Simulation summary

reduced-density amorphous InGaZnO<sub>4</sub> (ρ = 5.53 g cm⁻³), O atom (bonded to 2 Ga and 1 Zn at 1.78 to 2.01 Å), defect-free, quenched sample 5 / r2SCAN meta-GGA (remark: such values missed their lab check; a learned potential made the glass) / ¹⁷O NMR quadrupolar coupling parameter C_Q 5.58 MHz / EFG asymmetry parameter η 0.30